Computed values

compound; symmetry; case; method; V/N [A^3/atom]
Y2RePt3Si4; P-4m2; under biaxial strain of +4.5% in the (001) plane; DFT (r2SCAN); 18